Simulation summary

According to DFT (r2SCAN), Ca2Pd6B (P4/mmm) has a volume-normalized absorption cross section of a small nanosphere in water (400–700 nm) of 17 μm²/μm³ and a volume-normalized absorption cross section of a small nanosphere in water (700–1350 nm) of 4.2 μm²/μm³.
According to DFT (r2SCAN), PtAg<sub>3</sub> (P4/mmm) has a volume-normalized absorption cross section of a small nanosphere in water (400–700 nm) of 24 μm²/μm³ and a volume-normalized absorption cross section of a small nanosphere in water (700–1350 nm) of 4.2 μm²/μm³.